1. rhombohedral TaTlF6 (R-3): DFT (r2SCAN) ion-clamped dielectric constant (r²SCAN) 2.52
2. monoclinic BiSbO4 (P2/c): hybrid DFT (HSE06) calculated direct gap Eg^dir 3.37 eV
3. cubic SnLi3 (Fm-3m): DFT (r2SCAN) electron-phonon resistivity at 300 K 14 micro-ohm cm
4. hexagonal Ba3Hf3O12B2 (P-62m): hybrid DFT (HSE06) calculated E_gap 5.3 eV
5. orthorhombic AgYBaSe3 (Cmcm): hybrid DFT (HSE06) calculated E_gap 2.1 eV
6. tetragonal AlYTe (P4/nmm): r2SCAN+rVV10 magnetic moment 0.0 μB/atom
7. cubic GaPtGe (F-43m): DFT-PBEsol ω_log 11.2 meV, London penetration depth λL in the clean limit 37 nm, clean-limit coherence length 629 nm, relative width of the superconducting gap distribution on the Fermi surface 29 %, product λ⟨ω²⟩ of EPC constant and mean square phonon frequency 132 meV²
8. monoclinic NaBBr4 (P2_1/m): r2SCAN+rVV10 magnetic moment 0.0 μB/atom